DFT results

DFT-HSE06 gives a Bi-vacancy complex in diamond-cubic Ge in #227 (in its lowest form at each charge) (remark: it may have changed its form) a change in defect formation energy at -1% strain under uniaxial stress along [110] for charge state 0, most favorable orientation of -116 meV.